First-principles data

According to DFT-r2SCAN, Cd₃Be₂STe₄ [Imm2] has a mean electron effective mass of 0.16 electron masses.

At the r2SCAN+rVV10 level, Sc₂OSeF₂ [R3̄m] shows a mean electron effective mass of 1.27 electron masses.

According to DFT (LDA), SnCd₂SiN₄ [I4̄] has a mean electron effective mass of 0.14 electron masses.

According to DFT-r2SCAN, MgHg3Se4 [P-43m] (remark: doubtful: the gap is so narrow that the bands may be inverted) has a mean electron effective mass of 0.03 electron masses.

At the DFT-PBEsol level, Zn₄Cs₂Rb₂AsP₃ [Cm] (remark: doubtful) shows a mean electron effective mass of 0.37 electron masses.

According to HSEsol, CuBa₂LiO₄ [P4/mmm] (remark: doubtful) has a mean electron effective mass of 1.23 electron masses.

According to mTASK, HgPb₃STe₃ [R3m] has a mean electron effective mass of 0.21 electron masses.

According to DFT-PBEsol, ordered Li₃Sb₀.₅As₀.₅ [P4/mmm] (1/1 SL) has a mean electron effective mass of 0.35 electron masses.

At the DFT-r2SCAN level, NaBO2 [I-42d] shows a mean electron effective mass of 0.55 electron masses.

At the DFT (LDA) level, BiRuTa [F4̄3m] (remark: doubtful) shows a mean electron effective mass of 0.22 electron masses.

At the rev-vdW-DF2 level, Sr2CaSSe2 [C2/c] (remark: doubtful) shows a mean electron effective mass of 0.40 electron masses.

At the DFT (LDA) level, Rb₂TeBr₃Cl₃ [Cm] (remark: doubtful) shows a mean electron effective mass of 0.42 electron masses.

According to DFT-r2SCAN, Al₂CO [I4̄2d] has a mean electron effective mass of 0.38 electron masses.

According to MGGAC, InAlPSb [Cm] has a mean electron effective mass of 0.37 electron masses.

At the DFT-r2SCAN level, Zn₂CdS₂Te [Imm2] shows a mean electron effective mass of 0.14 electron masses.

At the DFT (LDA) level, Rb₃Br₂Cl [Cmcm] shows a mean electron effective mass of 0.38 electron masses.